DFT results

With GGA-PBEsol, we obtain for Y3GeC (Pm-3m) (on the lattice of Y3SnC) an electronic density of states near the Fermi level (within about 0.2 eV) of 0.448 states/eV per atom.
With optB88-vdW, we obtain for Na2Li2TaO4 (C2/m) an electronic density of states near the Fermi level (within about 0.2 eV) of 0.221 states/eV per atom.
With GGA-PBEsol, we obtain for Ni5Cu7 (P3m1) (+1.2% biaxial strain in the (0001) plane) a volume of 11.1 Å³ per atom.
With MACE-MPA-0 (machine-learned potential), we obtain for Zr5IrGa2 (I4/mmm) a shear modulus (VRH average) of 31.93 GPa, a modulus of elasticity (Hill average) of 88.40 GPa, an elastic stiffness c11 of 179.7 GPa, an elastic stiffness c12 of 107.5 GPa, an elastic stiffness c13 of 108.2 GPa and an elastic stiffness c33 of 145.4 GPa.
Calculations on Ni3Cd (Pmm2) (on the lattice of Ni3Ag) with LDA yield an electronic density of states near the Fermi level (within about 0.2 eV) of 1.363 states/eV per atom, a mean Fermi speed of 1.875 10⁵ m/s, a spin polarisation in the vicinity of the Fermi level of -29.74 % and a maximum local spin moment of 0.208 μ_B.
Calculations on MoPt4 (R-3m) with WC yield a formation energy from the elements of -0.14 eV/atom.
With MACE-MPA-0 (machine-learned potential), we obtain for CaZrN2 (P4/nmm) a volume of 16.2 Å³ per atom.
Calculations on CoCu2 (P-3m1) (-1.5% biaxial strain in the (0001) plane) with GGA-PBEsol yield a computed VBM–CBM gap of 0.00 eV.